DFT results

* Hg2 S1 Te1 (space group I-42d, No. 122), neutral interstitial F, 32 atoms per supercell, pure elements as reference: GGA-PBEsol defect formation energy -1.3 eV